* single-silanol-terminated (101) surface of α-cristobalite SiO2 with a hydroxyl density of 4.9 nm⁻², etch step (*O)Si(CH3)3 + HF(g) + NH3(g) → *OH + NH3(g) + SiF(CH3)3(g) (HF breaking the last Si-O back bond, with NH3 as the proton's relay), periodic slab with a lateral area of 1.63 nm²: r2SCAN+rVV10 (remark: this method missed its lab check on barriers; a higher saddle may lie on the way; a lower path may exist; other bonds change too; the saddle covers only a later part of the step) activation barrier (from the adsorbed state) 1.22 eV, transition-state energy (relative to the separated reactants) -0.41 eV, overall barrier (largest rise from any state to a later one, desorption included) 1.56 eV
* H-terminated Si(100)-(2×1), one H per dimer atom, etch step H2O2(g) → H2O (near the surface, with no covalent bond to it) + O (on the site's own Si and its neighbour Si), with the surface's Si-Si (the named bond) parted (the first reaction of H2O2 near the Si-Si dimer bond of (*Si)2(*SiH)Si(OH)), lateral cell area of 1.18 nm²: RPBE//r2SCAN+rVV10 (remark: r2SCAN+rVV10 missed its lab check on barriers; another bond may react more easily) activation barrier (from the adsorbed state) 0.69 eV, transition-state energy (relative to the separated reactants) 0.69 eV, reverse barrier 5.49 eV
* β-Si3N4(0001) with 6.0 OH and 6.0 NH per nm², etch step (*N)2(*NH)SiF + HF(g) + HF(g) → (*N)(*NH)SiF2 + *NH + HF(g) (HF breaking the Si-N back bond (to *N), with a second HF as the proton's relay), 1.50 nm² cell: HSE06-D3(BJ)//r2SCAN+rVV10 with a ωB97M-V cluster correction (remark: r2SCAN+rVV10 missed its lab check on barriers; the surface is metastable, as it has a lower form) activation barrier (from the adsorbed state) 1.15 eV, transition-state energy (relative to the separated reactants) 0.31 eV, reverse barrier (from the adsorbed products) 0.56 eV
* 2×1 reconstruction of the clean Si(001) surface, reaction GeH4(g) → GeH3* + H* (dissociative adsorption; GeH3 goes to the Ge atom and H to the Si atom) at the two atoms of one dimer (bare Si and bare Ge), 2.36 nm² slab cell: RPBE//r2SCAN+rVV10 (remark: r2SCAN+rVV10 missed its lab check on barriers) activation barrier (from the adsorbed state) 0.33 eV, transition-state energy (relative to the separated reactants) 0.39 eV, reverse barrier 1.82 eV, overall barrier (largest rise from any state to a later one) 0.39 eV